TaCr3O8 (tantalum chromium oxide) (Pc, no. 7) by PBE+U => formation energy -2.4 eV/atom
Bi4ClO4P (C2/m, no. 12) by LDA => formation energy -0.9 eV/atom
BCr2Hf4N (P-3m1, no. 164) by MACE-MPA-0 (machine-learned potential) => formation energy -0.3 eV/atom
Al2InGaS6 (P-6m2) by r2SCAN => formation energy -0.7 eV/atom
CdGe2SiTe5 (P3m1) by LDA => formation energy -0.1 eV/atom
Na2ZnSnO4 (sodium zinc tin oxide) (P-1, no. 2) by MACE-MPA-0+D3(BJ) (machine-learned potential) => formation energy -1.9 eV/atom
YBiV2O8 (yttrium bismuth vanadium oxide) (I-4m2, no. 119) by PBE+U => formation energy -2.7 eV/atom
Rb2TlSbCl6 (Fm-3m) by PBEsol => formation energy -1.4 eV/atom
LaYO3 (lanthanum yttrium oxide) (R3c, no. 161) by PBEsol (remark: doubtful) => formation energy -3.5 eV/atom
SnC (tin carbide) (Cm, no. 8) by PET-OMat-S (machine-learned potential) => formation energy 0.9 eV/atom
AgF2 (silver(II) fluoride), atomically thin sheet by MS2 (remark: doubtful: it includes the strain energy of another functional's geometry) => formation energy -0.9 eV/atom
rhombohedral germanium selenide (R3m, no. 160) by MACE-MPA-0 (machine-learned potential) (remark: doubtful: it includes the strain energy of another functional's geometry) => formation energy -0.2 eV/atom [experiment: GeSe (Pnma): formation enthalpy = -50.3 kJ/mol (298.15 K)]
Hf4TaC5 (R-3m) by PBEsol => formation energy -1.0 eV/atom
Ta2WC3 (tantalum tungsten carbide) (I4/mmm, no. 139) by PBE => formation energy -0.4 eV/atom
RuCoSi2 (ruthenium cobalt silicide) (P4/mmm, no. 123) by optB88-vdW (remark: doubtful: it includes the strain energy of another functional's geometry) => formation energy -0.3 eV/atom
Ta4Ge3C (Pm) by PET-OMAD-S (machine-learned potential) => formation energy 0.1 eV/atom